Task: estimate the HSE result for As2Te2S (P-1).
Answer: calculated band gap 0.77 eV

Task: estimate the HSE result for Tl2PbNpF8 (I-4m2).
Answer: calculated band gap 3.46 eV

Task: estimate the r2SCAN+rVV10 result for Y₅Sb₄Te (I4/mmm).
Answer: calculated band gap 0.00 eV

Q: What does HSE give for KBa2IrO4 (I4/mmm)?
A: The calculated band gap is 1.93 eV.

Task: estimate the HSE result for delta-CaTeO₃.
Answer: calculated band gap 4.80 eV

Q: What does HSE give for Y4Al2O9 (P21/c)?
A: The calculated band gap is 6.13 eV.

Task: estimate the HSE result for NaGaTeS (I212121).
Answer: calculated band gap 3.01 eV

Task: estimate the HSE result for pyrochlore Gd₂Hf₂O₇.
Answer: calculated band gap 5.00 eV

Q: What does HSE give for platinum arsenide (PtAs₂) (Pa3̄)?
A: The calculated band gap is 0.62 eV.
As measured, PtAs2 (Pa-3) has a band gap of 0.5 eV (polycrystal, thermal gap, approximate, sintered sample, resistivity vs temperature).

Task: estimate the HSE result for silver cobalt selenide (AgCoSe₂) (C2/m).
Answer: calculated band gap 0.49 eV

Q: What does r²SCAN give for CsLu(SeO₄)₂ (P3̄)?
A: The calculated band gap is 4.88 eV.

Task: estimate the r²SCAN result for LaSiF (Cmcm).
Answer: calculated band gap 0.00 eV

Q: What does HSE give for potassium lithium zinc fluoride (K₃LiZn₂F₉) (P3̄m1)?
A: The calculated band gap is 0.00 eV.

Q: What does HSE give for Sb2S3 (P-1)?
A: The calculated band gap is 2.44 eV.
In experiments on Sb2S3 (orthorhombic, Pnma), the band gap is 1.72 eV (298 K, direct).

Q: What does HSE give for Cd₃PtO₂(BO₃)₂ (C2/m)?
A: The calculated band gap is 3.38 eV.

Task: estimate the HSE result for TeSO₅ (P1̄).
Answer: calculated band gap 4.95 eV

Task: estimate the HSE result for Cs3RuO3 (Cmcm).
Answer: calculated band gap 2.35 eV

Q: What does HSE give for barium lanthanum iron nitride (BaLa₂FeN₄) (Cmcm)?
A: The calculated band gap is 0.69 eV.

Task: estimate the r2SCAN+U+rVV10 result for cesium dysprosium manganese bromide (CsDyMnBr₆) (P312) (remark: 4f levels left out).
Answer: calculated band gap 4.13 eV

Task: estimate the HSE result for Mg₂GaO₂(BO₃) (Pbam).
Answer: calculated band gap 6.08 eV

Task: estimate the r²SCAN result for Ca₅As₃F (I4/mcm).
Answer: calculated band gap 1.35 eV

Q: What does HSE give for cesium rubidium zirconium chloride (Cs₂RbZrCl₆) (R3̄m)?
A: The calculated band gap is 1.50 eV.

Q: What does HSE give for Ce₃PuO₄Cl₄ (P4mm)?
A: The calculated band gap is 2.59 eV.

Task: estimate the HSE result for CaMg(SO₄)₂ (P3̄m1).
Answer: calculated band gap 7.81 eV

Task: estimate the HSE result for sodium lead thorium selenide (Na₂Pb₃ThSe₆) (C2/m).
Answer: calculated band gap 2.24 eV

Q: What does HSE give for iridium palladium antimonide (IrPdSb₄) (P2₁/c)?
A: The calculated band gap is 0.00 eV.

Task: estimate the HSE result for lanthanum nickel rhodium oxide (La₂NiRhO₆) (P2₁/c).
Answer: calculated band gap 1.64 eV

Q: What does HSE give for Sc₃SBr₇ (P3m1)?
A: The calculated band gap is 3.64 eV.

Q: What does r²SCAN give for lanthanum iridium platinum antimonide (La₂IrPt₃Sb₄) (P4̄m2)?
A: The calculated band gap is 0.00 eV.

Q: What does HSE give for Rb₂UOS₃ (Immm)?
A: The calculated band gap is 1.69 eV.

Q: What does HSE give for strontium molybdenum oxide (SrMoO₄) (P2₁/c)?
A: The calculated band gap is 5.75 eV.

Q: What does HSE give for rubidium chromium fluoride (RbCrF₄) (C2/c)?
A: The calculated band gap is 5.02 eV.